amorphous indium gallium zinc oxide (In:Ga:Zn = 5:1:3 in atomic ratio) with interstitial hydrogen, per-site values, averaged
functional: HSE06
remark: a learned potential made the glass; not checked against measurements
Em,min for one proton hop to another O, q = +1: 0.74 eV

interstitial H in non-crystalline In-Ga oxide of metal ratio In:Ga = 1:1, 2-In environment, 5-site mean
functional: HSE06
remark: a learned potential made the glass; not checked against measurements; in r2SCAN it would probably ionise first at some sites
minimum one-step diffusion barrier for H hopping between metal neighbors in the -1 charge state: 1.03 eV

interstitial H in amorphous InGaZnO4 (cooled at 3 K/ps), mean over sites
functional: HSE06 (relaxed in HSE06)
remark: a learned potential made the glass; not checked against measurements
Em,min for one proton hop to another O, q = +1: 0.67 eV

oxygen vacancy in amorphous Ga–Zn–O (Ga:Zn = 1:5), averaged over 6 sites with 1 Ga and 3 Zn around the O site
functional: HSE06
remark: a learned potential made the glass; not checked against measurements
lowest single-hop vacancy migration barrier, charge +2: 0.71 eV

amorphous indium gallium zinc oxide (In:Ga:Zn = 1:1:4 in atomic ratio) with interstitial hydrogen, per-site values, averaged
functional: HSE06
remark: a learned potential made the glass; not checked against measurements; in r2SCAN it would probably ionise first at some sites
minimum one-step diffusion barrier for H hopping between metal neighbors in the -1 charge state: 0.72 eV

O vacancy holding two H in amorphous In-Ga-Zn oxide (In:Ga:Zn = 2:3:1), per-site values, averaged
functional: r2SCAN
remark: a learned potential made the glass; not checked against measurements; in r2SCAN it would probably ionise first at some sites
minimum one-step diffusion barrier for H hopping between metal neighbors in the 0 charge state: 0.98 eV

O vacancy holding two H in amorphous In-Ga-Zn oxide (In:Ga:Zn = 2:1:3), per-site values, averaged
functional: DD-PBE0
remark: a learned potential made the glass; not checked against measurements; a larger cell would probably lower r2SCAN's barrier at some sites
minimum elementary-step reaction barrier from two metal-coordinated H to one metal-coordinated H plus a hydroxyl (defect charge 0): 1.13 eV

interstitial H2 in a-InGaZnO with In:Ga:Zn = 3:1:2, mean across sites adjacent to voids
functional: r2SCAN
remark: a learned potential made the glass; not checked against measurements
lowest one-step dissociation barrier of H2 to M–H and O–H (charge 0): 0.55 eV
lowest single-jump migration energy Em of H2 (charge 0): 0.97 eV

amorphous indium gallium zinc oxide (In:Ga:Zn = 4:1:1 in atomic ratio) with interstitial hydrogen, per-site values, averaged
functional: r2SCAN
remark: a learned potential made the glass; not checked against measurements; in r2SCAN it would probably ionise first at some sites
minimum one-step diffusion barrier for H hopping between metal neighbors in the -1 charge state: 0.86 eV

interstitial H2 in a-InGaZnO with In:Ga:Zn = 3:2:1, mean across sites adjacent to voids
functional: HISS
remark: a learned potential made the glass; not checked against measurements
lowest one-step dissociation barrier of H2 to M–H and O–H (charge 0): 0.63 eV
lowest single-jump migration energy Em of H2 (charge 0): 1.05 eV

oxygen vacancy in amorphous In–Ga–O (In:Ga = 3:1), per-site values, averaged
functional: HISS
remark: a learned potential made the glass; not checked against measurements
lowest single-hop vacancy migration barrier, charge +2: 0.50 eV

interstitial H in amorphous In-Ga-Zn oxide (In:Ga:Zn = 10:1:1), mean over 3 sites with 1 In around the site
functional: HSE06
remark: a learned potential made the glass; not checked against measurements; in r2SCAN it would probably ionise first at some sites
minimum one-step diffusion barrier for H hopping between metal neighbors in the -1 charge state: 0.56 eV

interstitial H in amorphous In-Ga-Zn oxide (In:Ga:Zn = 5:1:6), mean over 6 sites with 2 Zn around the site
functional: HSE06
remark: a learned potential made the glass; not checked against measurements; in r2SCAN it would probably ionise first at some sites
minimum one-step diffusion barrier for H hopping between metal neighbors in the -1 charge state: 0.88 eV

amorphous indium gallium zinc oxide (In:Ga:Zn = 1:3:6 in atomic ratio) with interstitial hydrogen, 6 sites averaged, local shell Ga1Zn1
functional: HSE06
remark: a learned potential made the glass; not checked against measurements; in r2SCAN it would probably ionise first at some sites
minimum one-step diffusion barrier for H hopping between metal neighbors in the -1 charge state: 0.56 eV

two H trapped at one O vacancy in amorphous In–Zn–O with an In:Zn cation ratio of 1:2, per-site values, averaged
functional: HSE06
remark: a learned potential made the glass; not checked against measurements; a larger cell would probably lower r2SCAN's barrier at some sites
min. single-hop barrier (2 metal-bound H → H2, charge 0): 1.26 eV
minimum elementary-step reaction barrier from two metal-coordinated H to one metal-coordinated H plus a hydroxyl (defect charge 0): 1.14 eV

interstitial H in non-crystalline In-Ga oxide of metal ratio In:Ga = 1:5, average over 4 sites with 1 In and 2 Ga in the first cation shell of the hydroxyl O
functional: HSE06
remark: a learned potential made the glass; not checked against measurements
Em,min for one proton hop to another O, q = +1: 0.98 eV